Simulation summary

Within r2SCAN, Gd2VZnAs2O2 in P-4m2 is found to have an electrons per atom (filled shells, O 2p) of 4.8 and a band centre from the Fermi level (filled shells, O 2p) of -4.76 eV.
LaCuSi2 in #63 was studied in r2SCAN, where its interband ε2 (3 eV) equals 15 and its interband ε2 (5 eV) equals 9.7.
Within r2SCAN, CaRhZn4 in Pmma is found to have a reflectance (450 nm) of 48 %, a reflectance (550 nm) of 67 %, a reflectance (633 nm) of 70 % and a reflectance (650 nm) of 70 %.
RhZn13 in #12 was studied in r2SCAN, where its interband ε2 (0.5 eV) equals 67, its interband ε2 (0.75 eV) equals 40, its interband ε2 (1 eV) equals 34, its interband ε2 (1.25 eV) equals 36, its interband ε2 (1.5 eV) equals 41 and its interband ε2 (2 eV) equals 38.
Y4Ni2In5 in #10 was studied in r2SCAN, where its width of hyperbolic range equals 0.00 eV and its mean interband ε2 from 800 to 2500 nm equals 37.
Within r2SCAN, Sr2NiZn7 in #115 is found to have a reflectance (450 nm) of 63 %, a reflectance (550 nm) of 67 %, a reflectance (633 nm) of 71 % and a reflectance (650 nm) of 71 %.
CsTl2BrF2 in #11 was studied in r²SCAN+rVV10 shifted to the HSE06 gap, where its onset of direct absorption at 1 per μm equals 4.26 eV, its theoretical onset above band gap equals 0.21 eV, its onset of direct absorption at 10 per μm equals 4.45 eV, its direct absorption at 589 nm equals 0.00 per μm and its efficiency of an ideal solar cell 0.5 μm thick by direct absorption equals 0.0 %.
Within r²SCAN+U+rVV10, Rb4VBr6 in #167 is found to have an energy above hull of 1 meV/atom and a density of 3.81 g/cm³.
Within r2SCAN, La6Ag3Al in #11 is found to have a formation energy of -0.22 eV/atom.
Within r²SCAN+rVV10, K2MoS4 in #62 is found to have a mean Bader charge (K) of 0.85 e, a mean Bader charge (Mo) of 1.61 e and a mean Bader charge (S) of -0.83 e.
Ta2Ir2GaSb in #122 was studied in r2SCAN, where its formation energy equals -0.65 eV/atom.
EuRu2Ge2 in #139 was studied in r2SCAN, where its field gradient Vzz (Eu) equals -18.3 ×10²¹ V/m², its field gradient's asymmetry (Eu) equals 0.00, its quadrupole coupling size (Eu) equals 399 MHz, its highest NQR line (Eu) equals 120 MHz, its field gradient Vzz (Ru) equals 5.99 ×10²¹ V/m² and its field gradient's asymmetry (Ru) equals 0.00.
Within r2SCAN, EuRhF6 in Fm-3m is found to have an electrons per atom (filled shells, F 2p) of 5.5 and a band centre from the valence band top (filled shells, F 2p) of -4.16 eV.
Within r2SCAN, La2Co5Zn5 in #47 is found to have a states at the Fermi level per eV per atom of its element (La 5d) of 0.58, a states at the Fermi level per eV per atom of its element (La 4f) of 0.10, a states at the Fermi level per eV per atom of its element (Co 3d) of 0.72 and a states at the Fermi level per eV per atom of its element (Zn 3d) of 0.012.
Within r2SCAN, LaN2 in #15 is found to have a field gradient Vzz (La) of 9.45 ×10²¹ V/m², a field gradient's asymmetry (La) of 0.08, a quadrupole coupling size (La) of 47.1 MHz, a highest NQR line (La) of 10.1 MHz, a field gradient Vzz (N) of 1.86 ×10²¹ V/m² and a field gradient's asymmetry (N) of 0.82.
K2CoPt2O6 in #12 was studied in r²SCAN+U, where its mean spins with what they induce (Co) equals 3 μB.